GGA-PBEsol gives Li₃MnPt₄Sn₄ in P-43m (remark: not the ground state) an alloy formation enthalpy from the F-43m parent compounds LiPtSn and MnPtSn of 1.055 meV/atom, a Poisson's ratio (Voigt–Reuss–Hill average) of 0.402, a longitudinal sound velocity vl (polycrystalline) of 3.551 km s⁻¹, a S-wave velocity of the polycrystalline material of 1.439 km s⁻¹ and a Debye temperature (elastic) of 180.9 K.